Computed values

formula	system	functional	remark	stable charge with the Fermi level at the VBM of ZnO [e]	stable charge with the Fermi level at the CBM of ZnO [e]
O vacancy with added 2 H near the interface of amorphous Al2O3 on ZnO(11-20)	in the ZnO, 0.5 Å away from interface 1	r2SCAN	one site in one model; shallow levels aren't counted; the passivant doesn't stay bonded at the defect; a nearby site is lower; a lower state of another sort isn't counted	4	2